Simulation summary

| Compound | System | Method | Remark | Result |
|---|---|---|---|---|
| bare (100) surface of MgO | ordered monolayer of the phosphonic acid C10H6F17O3P (R-PO(OH)2 → RPO3H* + H*, R = 1H,1H,2H,2H-perfluorodecyl, H* on a surface anion), molecular coverage 2.84 nm⁻², 1 per periodic cell | optB88-vdW on rev-vdW-DF2 geometries | not checked against measurements | monolayer formation energy per molecule from the uncoated substrate and the vapor (negative values favorable) -3.20 eV |
| O-precovered Ir(211) (9.1 O per nm²) with adsorbed CO2 | supercell area of 1.09 nm² | optB88-vdW//rev-vdW-DF2 | the same calculation in rev-vdW-DF2 missed its lab check on clean surfaces; the layer has a lower arrangement that the search missed; the search may have missed a lower arrangement of the layer; it binds differently on the clean surface | adsorption energy penalty vs. the clean surface (positive = weaker binding) 0.31 eV |